Computed values

| crystal | case | method | remark | E_c − ε(0/2-) [eV] | E_c − ε(0/-) [eV] | E_c − ε(-/2-) [eV] |
|---|---|---|---|---|---|---|
| interstitial molecular O2 in amorphous In-Ga-Zn-O with In:Ga:Zn of 1:3:2 | site by a void, relaxed structure for q = 0: triplet O2, zero metal coordination on each O | DD-PBE0 | a learned potential made the glass; not checked against measurements, and a related check on crystals missed; one site in one model | 0.83 | 0.74 | 0.91 |